Calculated properties

Q: What does r2SCAN with spin–orbit coupling give for n-type carriers in trigonal La3Ga5SiO14 (space group P3)?
A: The highest power factor over relaxation time (300 K) is 2.7 ×10¹⁰ W/(m K² s), the highest power factor over relaxation time (600 K) is 7.3 ×10¹⁰ W/(m K² s) and the highest power factor over relaxation time (900 K) is 12 ×10¹⁰ W/(m K² s).

Q: What does r2SCAN give for orthorhombic ordered Hg0.5Zn0.5S (space group Pmn2_1) (remark: signs depend on the cell's orientation)?
A: The piezoelectric stress coefficient (e15) is 0.29 C/m², the piezoelectric stress coefficient (e24) is 0.26 C/m², the piezoelectric stress coefficient (e31) is 0.30 C/m², the piezoelectric stress coefficient (e32) is 0.24 C/m² and the piezoelectric stress coefficient (e33) is -0.47 C/m².

Task: estimate the r2SCAN result for rhombohedral La2MgSiO6 (space group R-3) (temp. 600 K).
Answer: lattice thermal conductivity (a) 2.9 W/(m K), lattice thermal conductivity (b) 2.9 W/(m K) and lattice thermal conductivity (c) 3.4 W/(m K)

Task: estimate the r2SCAN result for monoclinic GaSi3C3N (space group Pm).
Answer: vibrational free energy (50 K) 104 meV/atom, vibrational free energy (100 K) 104 meV/atom, vibrational free energy (200 K) 100 meV/atom, vibrational free energy (298 K) 92 meV/atom, vibrational free energy (600 K) 40 meV/atom and vibrational free energy (1000 K) -79 meV/atom